When cubic Zn4SiGeO8 in F-43m is calculated with WC (remark: doubtful: it includes the strain energy of another functional's geometry), the energy of mixing from Zn2GeO4 and Zn2SiO4 in the Fd-3m structure is 5.160 meV/atom.